Within harmonic transition-state theory on RPBE//rev-vdW-DF2, HCOOH* → COOH* + H* on Ru(0001) at a precoverage of 1.3 COD per nm² (1.59 nm² cell, cod: 1,5-cyclooctadiene) (remark: any barrier to entering the layer is left out) is found to have a log10 of the reaction probability per collision from the gas (300 °C, if the layer doesn't block it) of -7.7.